We ran r²SCAN on the BaCuSb(11-24) surface in P63/mmc and found that its surface formation energy is 0.63 J/m².
We ran r²SCAN on the BeZn5P4(101) surface in Pmmn and found that its surface formation energy is 0.40 J/m².
We ran r²SCAN on the Tm3Pt3Ga8(010) surface in Immm and found that its surface formation energy is 1.35 J/m².
We ran r²SCAN on the Mg8Zn3GaSe12(312) surface in Cm and found that its surface formation energy is 0.46 J/m².
When the ScHfRe3Al(10-13) surface in P63mc is calculated with GGA-PBEsol, the surface formation energy is 2.72 J/m².
When the Zr3Bi(010) surface in Cmcm is calculated with r²SCAN, the surface formation energy is 1.00 J/m².
We ran r²SCAN on the (001) surface of ZrAsP in Pmma and found that its surface formation energy is 0.74 J/m².
When the Sr2Mg3Se5(31-2) surface in C2/m is calculated with r2SCAN+rVV10, the surface formation energy is 0.47 J/m².